DFT results

Formula; Symmetry; System; Theory; Remark; Ionization energy [eV]; experiment
wolframite-type MgWO4(001) slab; P2/c, No. 13; 7.4 Å thick; PBE0@PBE; -; 8.51; -
Ca2HgBr6; C2/m, No. 12; 2D form, layer count 2; HSE06+D3(BJ); -; 7.88; -
ordered SrMg0.5Zn0.5Bi2(100) slab; I-4m2, No. 119; 4.5 Å thick; r2SCAN; -; 4.11; -
PdSnS; Pca21; (010) surface, 18.3 Å film; HISS; doubtful: the k-points may have missed a band edge, or a crossing of bands; 4.07; -
Sr2SiO4(010) slab; P2_1/m, No. 11; 14.2 Å thick; SCAN+rVV10; -; 5.78; -
corundum-type In2O3(0001) slab; R-3c, No. 167; 9.7 Å thick; PBEsol+D3(BJ); -; 6.22; In2O3 (Ia-3): ionisation energy 8.15 eV
Hg2SiS4; I-42m; (101) surface, 15.1 Å film; r2SCAN-L; -; 6.25; -
Lu2Te3(11-20) slab; R-3, No. 148; 7.3 Å thick; HSE06; -; 5.51; -
BeCdSe2(100) slab; Pmn2_1, No. 31; 7.8 Å thick; HISS; -; 6.84; -
Ca2LaBiO6(11-20) slab; R-3, No. 148; 12.0 Å thick; r2SCAN+D3(BJ)-ATM; -; 5.78; -
InGa2B2Sb5(11-20) slab; R3m, No. 160; 8.2 Å thick; PBEsol; -; 4.57; -
CdTe(010) slab; Pbca, No. 61; 4.6 Å thick; HLE17; -; 6.83; CdTe (F-43m): ionisation energy 5.8 eV
Li3AcBi2; P-3m1; (11-20) surface, 9.5 Å film; HSE06; -; 3.93; -
Pb2HgS2I2(010) slab; C2/m, No. 12; 4.4 Å thick; r2SCAN; -; 6.09; -
Sc2BiSbTe6; Pm, No. 6; 2D form, 1-layer; TM; doubtful; 4.68; -
SrTcO3; C2/m; (001) surface, 8.2 Å film; HSE06; -; 3.89; -
Ag2GeSTe2; Cmc21; (100) surface, 6.5 Å film; HSE06; -; 5.66; -
CaTiF6(001) slab; Fm-3m, No. 225; 8.2 Å thick; SOGGA; -; 9.36; -
Sr4BiTe2Br(100) slab; I4/mmm, No. 139; 16.4 Å thick; AM05; -; 3.23; -
AgCdInS3(010) slab; Cm, No. 8; 6.1 Å thick; r2SCAN; -; 5.87; -
Sr4BiBr5(100) slab; C2/m, No. 12; 9.2 Å thick; r2SCAN+D4; -; 3.51; -
MgCdZnS3(010) slab; Imm2, No. 44; 7.9 Å thick; HSE06; -; 6.73; -
AgZnPS4; I-4; (100) surface, 8.5 Å film; PBEsol; -; 6.06; -
Zr3Ti2S10; C2/m; sheet, 1 layer; LDA; -; 6.37; -
MoGeO4; I41md; (110) surface, 4.5 Å film; r2SCAN; -; 7.17; -
Zn6S5Te; C2; (100) surface, 5.8 Å film; PBEsol; -; 5.56; -
MgZn2P2(11-20) slab; P-3m1, No. 164; 9.8 Å thick; PBEsol; -; 4.60; -
Cu2SnBr6; -; Cu(Sn) (q = 0) center in a sheet, 36-atom host supercell; HSE06; -; 6.72; -
Ag2AlBO4(100) slab; I-4, No. 82; 9.6 Å thick; PBEsol; -; 5.44; -
HfTeSe4; C2/m, No. 12; 2D form, 1-layer; r2SCAN+D3(BJ); -; 5.79; -
Cs2AgAuCl2Br4(100) slab; I4/mmm, No. 139; 15.1 Å thick; HSEsol; -; 6.90; -
Ba5SnS6; C2/m; (010) surface, 13.3 Å film; LDA; -; 3.36; -